crystal & symmetry & system & functional & result \\
\hline
monoclinic ordered Hf0.5Zr0.5S1.25Te0.75 & Pm & under uniaxial strain of -2.4% in the [001] direction & r2SCAN+D3(BJ) & average DOS within approximately ±0.4 eV of the Fermi level 0.142 states/eV per atom; strain energy 5.104 meV atom⁻¹; uniaxial stress (tension positive) -2.559 GPa \\
HfSnSe2Te2 & P3m1 & - & HSE06+D3(BJ) & average DOS within approximately ±0.4 eV of the Fermi level 0.123 states/eV per atom \\
NbW3S4Se4 & P-6m2 & -2% biaxial strain in the (0001) plane & rev-vdW-DF2 & average DOS within approximately ±0.4 eV of the Fermi level 0.272 states/eV per atom; strain energy 12.54 meV atom⁻¹; mean in-plane stress (negative in compression) -4.943 GPa \\
monoclinic Cd3Zn3SeTe5 & P2/m & - & HSE06 hybrid DFT & average DOS within approximately ±0.4 eV of the Fermi level 0.181 states/eV per atom \\